At the r2SCAN with HSE06 band edges level, Fe3Si on Si(111), with segregated Sn (remark: this method failed its lab check) shows an electron barrier of 0.33 eV and a hole barrier of 0.79 eV.

At the r2SCAN with HSE06 band edges level, the interface between Ta₂Ni and aluminum nitride (0001) (remark: this method failed its lab check) shows an electron barrier of 2.92 eV and a hole barrier of 2.69 eV.

At the DFT-HSE06 level, C substituting for Si at the CoSi₂(110)/Si(110) interface (at a coverage of 1.59 × 10¹⁴ atoms cm⁻²) (remark: another sort of site lies lower; a lone dopant may differ; an idealized interface; the same calculation in r2SCAN failed its lab check) shows an electron barrier of 0.47 eV and a hole barrier of 0.68 eV.

At the r2SCAN with HSE06 band edges level, the interface between NbPt₂ and diamond(111) (remark: this method failed its lab check) shows an electron barrier of 4.26 eV and a hole barrier of 1.04 eV.

According to r2SCAN+rVV10 with HSE06 band edges, cerium(111) bonded to aluminum nitride (11−20) has an electron barrier of 2.61 eV.

At the r2SCAN with HSE06 band edges level, the interface between molybdenum disilicide and beryllium telluride (001) (remark: this method failed a lab check: a barrier's change between two contacts on one III–V crystal; this method failed a lab check: a barrier's change between two nitrides or other such compounds on Si or Ge) shows an electron barrier of 2.16 eV and a hole barrier of 0.24 eV.

According to r2SCAN with HSE06 band edges, RhSi on CdTe(110) (remark: this method failed a lab check: a barrier's change between two contacts on one III–V crystal; this method failed a lab check: a barrier's change between two nitrides or other such compounds on Si or Ge) has an electron barrier of 0.15 eV and a hole barrier of 1.09 eV.

At the r2SCAN+rVV10 with HSE06 band edges level, the titanium carbide (100) (Fm-3m)/zinc gallate (100) (Fd-3m) contact (remark: this method failed a lab check: a barrier's change between two metals on one substrate) shows an electron barrier of 0.02 eV and a hole barrier of 4.40 eV.